ωB97X-D3(BJ) predicts that the product complex of the gas-phase ligand exchange Ni(CH2CHCH2)Cp + SiCl(CH3)3 → NiCpCl + Si(CH2CHCH2)(CH3)3 (S = 0) has a Ni-C distance (bond that the reaction breaks) of 2.03 Å, a Ni-C Mayer bond order (bond that the reaction breaks) of 1.17, a Si-Cl distance (bond that the reaction breaks) of 4.09 Å, a Si-Cl Mayer bond order (bond that the reaction breaks) of 0.00, a Ni-Cl distance (bond that the reaction forms) of 2.17 Å and a Ni-Cl Mayer bond order (bond that the reaction forms) of 0.85.